We ran r²SCAN on Fe2Ni7 (space group P-31m) and found that its volume is 11 Å³ per atom. We ran r²SCAN on Sr2LaPd4Sn3 (space group P-4m2) and found that its unscreened plasma energy of free electrons is 3.08 eV, its least unscreened plasma energy over polarisations is 1.73 eV, its lowest plasmon is 11.90 eV, its plasmonic quality −ε1/ε2 at 633 nm is 0.33, its sunlight absorbed by an opaque piece is 45 % and its daylight through a 10 nm film is 40 %. When Er2Cu2In (space group P4/mbm) is calculated with r²SCAN, the mean Bader charge (Er) is 1.49 e, the mean Bader charge (Cu) is -1.12 e and the mean Bader charge (In) is -0.75 e. We ran r²SCAN+rVV10 on C6H3Br3N2 (space group Pca21) and found that its nearest neighbours (C–H) is 1.07 Å, its nearest neighbours (C–C) is 1.20 Å, its nearest neighbours (C–N) is 1.31 Å and its nearest neighbours (C–Br) is 1.86 Å. When Cs3RbMn2Cl8 (space group P-3m1) is calculated with r²SCAN+U+rVV10 shifted to the HSE06 gap, the refractive index at 589 nm (across c) is 1.61 and the refractive index at 589 nm (along c) is 1.65. We ran r²SCAN+rVV10 on Pb2NpS4 (space group Pbam) and found that its electrons per atom (filled shells, S 3p) is 4.6 and its band centre from the valence band top (filled shells, S 3p) is -2.52 eV. We ran r²SCAN on Sr4Hf3ZrO12 (space group P-1) and found that its mean Bader basin volume (Sr) is 16.3 Å³, its mean Bader basin volume (Hf) is 9.8 Å³, its mean Bader basin volume (Zr) is 9.9 Å³ and its mean Bader basin volume (O) is 14.1 Å³. When LiMgPd4Sn2 (space group R-3m) is calculated with r²SCAN, the absorption of a small sphere in water (400 to 700 nm) is 38 μm²/μm³ and the absorption of a small sphere in water (700 to 1350 nm) is 1.6 μm²/μm³. When orthorhombic BiSbSe3 is calculated with r²SCAN+rVV10, the hole mass (along c) is 0.88 m_e, the hole mass (along b) is 1.4 m_e and the hole mass (along a) is 2.8 m_e. We ran r²SCAN+rVV10 on Rb2MgSnS4 (space group I-4) and found that its electron density of states mass is 0.44 m_e, its effective density of conduction states at 300 K is 7.4e+18 per cm³, its distance to the next conduction band is 1.56 eV, its hole mass is 1.6 m_e, its hole density of states mass is 1.5 m_e and its effective density of valence states at 300 K is 4.8e+19 per cm³. We ran r²SCAN on PtGaTaO6 (space group P42nm) and found that its hole mass (in the ab plane) is 2.3 m_e. When La8SiBi3Te4 (space group R-3m) is calculated with r²SCAN+rVV10, the colour CIELAB (L*) is 64, the colour CIELAB (a*) is 0.00, the colour CIELAB (b*) is -2 and the colour CIELAB (C*) is 2. We ran r²SCAN on Mn8Sn2B3 (space group Pmmn) and found that its log moment slope with log volume is 0.82 and its hydrostatic bulk modulus is 107 GPa. We ran r²SCAN on CaNiCuGa (space group R3m) and found that its colour CIELAB (L*) is 77, its colour CIELAB (a*) is 2, its colour CIELAB (b*) is 4 and its colour CIELAB (C*) is 5. We ran r²SCAN on AgPtPS2 (space group Cmc21) and found that its distance to the next valence band is 0.49 eV. We ran r²SCAN on Y4Ni2InGe4 (space group C2/m) and found that its nearest neighbours (Ni–Ge) is 2.37 Å, its nearest neighbours (In–Ge) is 2.86 Å and its nearest neighbours (Y–Ge) is 2.91 Å. We ran r²SCAN on ordered Sr0.25Ca0.75Ga (space group P4/mmm) (remark: metallic, and in good metals electrons carry most of the heat) and found that its bulk over shear modulus is 1.52, its longitudinal sound speed is 4.33 km/s, its transverse sound speed is 2.57 km/s, its mean sound speed is 2.84 km/s, its Debye temperature is 287 K and its minimum lattice thermal conductivity is 0.61 W/(m K). We ran r²SCAN on TiTa6Ru2 (space group C2/m) and found that its colour CIELAB (L*) is 82, its colour CIELAB (a*) is -2, its colour CIELAB (b*) is 2 and its colour CIELAB (C*) is 2. We ran r²SCAN on Y2AmF8 (space group C2/m) and found that its distance to the next valence band of its spin is 0.00 eV. When ordered BI2Br (space group Pm) is calculated with r²SCAN+rVV10, the mean Bader basin volume (B) is 8.9 Å³, the mean Bader basin volume (I) is 46.9 Å³ and the mean Bader basin volume (Br) is 40.8 Å³. When Rb2BiInTe4 (space group I-42m) is calculated with r²SCAN+rVV10, the electron mass (in the ab plane) is 0.84 m_e and the electron mass (along c) is 0.23 m_e. We ran r²SCAN on Dy3Mn3Ga2Si (space group P-62m) and found that its mean Bader basin volume (Dy) is 17.6 Å³, its mean Bader basin volume (Mn) is 17.3 Å³, its mean Bader basin volume (Ga) is 25.6 Å³ and its mean Bader basin volume (Si) is 23.7 Å³. When Ni6ZnGa5 (space group Cmmm) is calculated with r²SCAN, the absorption of a small sphere in water (400 to 700 nm) is 24 μm²/μm³ and the absorption of a small sphere in water (700 to 1350 nm) is 8.9 μm²/μm³. When RhIn3 (space group Pnma) is calculated with r²SCAN, the mean Bader charge (Rh) is -0.97 e and the mean Bader charge (In) is 0.32 e.